formula; space group; system; theory; remark; surface energy per unit area [J m⁻²]
SrAu₂In₂(302) surface; Pnma; -; DFT (r2SCAN); -; 0.8
Rh₂Bi₃(112̄0) surface; P6₃/mmc; -; DFT (r2SCAN); -; 0.6
LuPt₂Si(100) surface; Pnma; -; DFT (r2SCAN); -; 1.7
CsSm2CuSe4; Cmcm; (130) surface; DFT (r2SCAN); -; 0.4
La₅Sn₃C(112̄1) surface; P6₃/mcm; -; DFT (r2SCAN); -; 0.8
CuAu2AsO4; P1; (010) surface; DFT (r2SCAN); -; 0.4
ZrZn₈Ge₃Si₄P₁₆(103) surface; I4̄; -; DFT (r2SCAN); may be polar; 1.1
Ag₂CdSiTe₃S(112̄) surface; Cm; -; DFT (r2SCAN); -; 0.3
HgAu4Ge2S7; Cc; (110) surface; DFT (r2SCAN); perhaps lowered by a distortion; 0.2
ScSb₁₅Br₄₈(021) surface; Cm; -; r2SCAN+rVV10; -; 0.2
PbTe₂(112̄2) surface; P3̄m1; -; r2SCAN+rVV10; perhaps lowered by a distortion; 0.2
ThAuAl₂(021) surface; Cmcm; -; DFT (r2SCAN); -; 1.2